Computed values

orthorhombic Ca3CdO4 (space group Cmmm) by r2SCAN → highest zone-centre vibration of the computed cell 481.7 cm⁻¹
monoclinic PbHfO3 (space group Cm) by r2SCAN → highest zone-centre vibration of the computed cell 782.0 cm⁻¹
orthorhombic Sc4SeS3Cl4 (space group Fmm2) by HSE06+D3 → highest zone-centre vibration of the computed cell 346.2 cm⁻¹, energy of mixing from ScSCl and ScSeCl in the Pmmn structure 4.078 meV/atom
rhombohedral Y2O3 (space group R-3c) by PBEsol → highest zone-centre vibration of the computed cell 577.5 cm⁻¹